First-principles data

amorphous InGaZnO4, In atom (bonded to 5 O; to 6 O without the defect; 3.30 Å from the defect) at interstitial H (charge -1; as a hydroxyl; nearest metals Ga at 2.5 Å, In at 2.7 Å, In at 2.9 Å, In at 2.9 Å and Zn at 3.0 Å) by r2SCAN (remark: such values missed their lab check, which had only other elements; a learned potential made the glass; it may ionize in a larger cell; metals trap two of the electrons, and in HSE06 such forms are almost never as stable as charge +1; includes a lasting rearrangement of the glass) => indium-115 quadrupolar coupling C_Q -81 MHz, EFG asymmetry parameter η 0.26